Computed values

crystal, system, theory, remark, maximum force opposing ejection of the Al atom [eV/Å], vertical rise Δz of Al at maximum force [angstrom], angle between the flight direction and the surface normal as the Al comes clear [°], "E_kin,∥(Al) on clearing the surface [eV]", E_k(slab) when the Al gets clear of the surface [eV], maximum substrate atom displacement at the moment of Al escape [angstrom]
clean amorphous Al2O3 surface, "recoil ejection of Al from the surface, PKA: Al with 4 Al–O bonds to the surface, depth from topmost atom: 1.23 Å, E_PKA = 19.55 eV, direction: outward normal, cell: 1.11 nm², temperature: 0 K, one trajectory", r2SCAN molecular dynamics, a learned potential made the glass, 6.91, 1.25, 6, 0.03, 1.34, 1.17